Compound; Space group; Case; Functional; Remark; Result; lab value
Fe-Co-Ni compound Fe₂CoNi; Imm2; (100) face, film thickness 6.2 Å; PBE; -; "density of states within about 0.2 eV of the Fermi level 0.910 states/eV per atom; spin polarisation near the Fermi level -64.85 %; largest spin moment on one atom 2.908 μB"; -
Ru2 S1 Sb2 Te1; P2₁; (001) face, film thickness 18.0 Å; PBE; -; work function 4.04 eV; -
zinc-blende GaP; F-43m; (110) surface, 15.4 Å film; HSE06@PBE; -; calculated band gap 1.75 eV; bulk GaP (zincblende, F-43m): band gap 2.2 eV (300 K)
chalcopyrite lithium indium telluride; -; neutral Liᵢ defect, 32-atom supercell, elemental reference states; vdW-DF-C09; doubtful: it includes the strain energy of another functional's geometry; formation energy -0.29 eV; -